Simulation summary

Fe₃Y (R3̄m), under uniaxial strain of +0.75% in the [0001] direction / DFT-PBEsol / net spin moment 1.21 μB per atom [experimental value: unstrained Fe3Y (R-3m): saturation moment per atom 1.25 μB]
FePd6Au (P4/mmm) / DFT-PBEsol / net spin moment 0.59 μB per atom
AlF₆KNi (Imma) / DFT (r2SCAN) / net spin moment 0.00 μB per atom
MnO₄P (Cmcm), biaxial ε_∥ = -2%, (001) plane / DFT-PBE / net spin moment 0.67 μB per atom